First-principles data

r2SCAN meta-GGA run on CaMn2P2 [P-3m1] finished: crystallographic density Dx = 3.60 g/cc, decomposition energy (negative if stable) = -143 meV atom⁻¹, cohesive energy = 4.05 eV per atom